DFT results

Crystal & Space group & System & Theory & Remark & Result \\
\hline
shorted thin-film capacitor of wurtzite-structured AlN(0001) with Ti-terminated TiN(111) as top and bottom electrodes & - & single-domain film of 10 cation layers, sharp interfaces, rocksalt TiN electrodes strained to the film lattice & LDA on r²SCAN+rVV10 geometries & the same calculation in r2SCAN+rVV10 missed its lab check; sensitive to spin; includes any change in the interface's bonding & change in electron barrier height on polarisation reversal (pointing away from the electrode minus towards it) -0.29 eV \\
reaction GeOI$_2$(g) → GeOI(g) + I(g) & - & - & PBE0-D3(BJ)//ωB97X-D3(BJ) & not checked against measurements & bond dissociation energy at 0 K 2.08 eV \\
monoclinic Ga$_2$O$_3$ & - & N interstitial, charge +2, spin 1/2, about C1 symmetry, nucleus: O with 1 N at 1.35 Å and 2 Ga at 2.00 to 2.21 Å, 1.35 Å from the atom with the most spin & DFT-HSE06 & - & ¹⁷O isotropic hyperfine coupling constant -20.7 MHz; A$_{dip}$(¹⁷O) (A∥ = A$_{iso}$ + 2A_dip) -26.2 MHz; ¹⁷O quadrupole coupling constant -12.1 MHz; EFG asymmetry parameter η 0.35; spin density integrated over the atom's Voronoi cell 0.138 electrons; site-projected net spin of s character (PAW sphere) 0.003 electrons \\
Mo-S vacancy pair on neighboring sites in free-standing single-layer 2H-MoS$_2$ & - & - & r²SCAN+rVV10 & not checked against measurements & formation energy of the neutral defect with respect to body-centered cubic molybdenum and α-sulfur 8.26 eV; defect formation energy in the neutral charge state, Mo-rich limit 6.87 eV; defect formation energy in the neutral charge state, S-rich limit 5.48 eV \\
gaseous InPhCl & - & name: chloro(phenyl)indium & ωB97M-V//ωB97X-D3(BJ) & not checked against measurements & adiabatic electron affinity 2.43 eV \\
N$_2$* dissociation to 2 N* on NH/Rh(111) at a coverage of 7.9 NH/nm² & - & slab cell with a surface area of 1.01 nm² & rev-vdW-DF2 & this method missed its lab check on clean surfaces' barriers; the layer rearranges into a higher form than its reference, and a lower one may exist & activation energy (E$_a$) relative to the adsorbed reactant state 3.43 eV; reverse barrier height, E$_b$,rev, from products at infinite separation on the surface 1.76 eV; E$_{TS}$ − E(gas-phase reactant) 3.17 eV; change in transition-state energy from the clean surface, with both energies relative to the gas 1.61 eV \\
hydroxylated α-Al$_2$O$_3$(0001) with 15.3 bridging OH/nm² & - & reaction O-H* + O-SiMe2(NMe2)* → (O)2SiMe2* + HNMe2 (later ligand exchange; following O-H* + SiMe2(NMe2)2 → O-SiMe2(NMe2)* + HNMe2; the grafted Si is bonded to one O of the surface), in-plane supercell area 1.37 nm² & r²SCAN+rVV10 & - & transition-state interatomic distance of the H–N bond made in the reaction 1.08 Å; transition-state interatomic distance of the Si–O bond made in the reaction 2.52 Å; R(O-H) in the transition-state geometry, bond broken 1.53 Å; R(Si-N) in the transition-state geometry, bond broken 1.93 Å; lower bound on the imaginary mode frequency at the first-order saddle point 161 cm^-1 \\
ordered Hf$_{0.5}$Zr$_{0.5}$O$_2$ & P2$_1$, No. 4 & Al dopant on a Zr site, atomically ordered alloy & DD-RSH-CAM & - & nearest-neighbor Al-O distance (charge state +1) 1.82 Å; aluminum displacement from the lattice site in the +1 charge state 0.47 Å; nearest-neighbor Al-O distance (charge state -1) 1.89 Å; aluminum displacement from the lattice site in the -1 charge state 0.25 Å \\